Computed values

Q: What does TM give for MoWHfTa (space group F-43m) (in the unit cell of TaNbWMo)?
A: The density of states within about 0.2 eV of the Fermi level is 1.091 states/eV per atom and the mean Fermi velocity is 5.741 10⁵ m/s.

Task: estimate the r²SCAN+D3(BJ) result for AlIn3O6 (space group R-3).
Answer: mean electron effective mass 0.25 m_e

Q: What does PET-OMat-S (machine-learned potential) give for In3AlZn2Y6 (space group I4mm)?
A: The volume is 24.9 Å³/atom.

Q: What does DFT-PBEsol give for Fe2O5 (space group C2/m) (on the lattice of Ru2O5)?
A: The net magnetic moment is 0.84 μB/atom.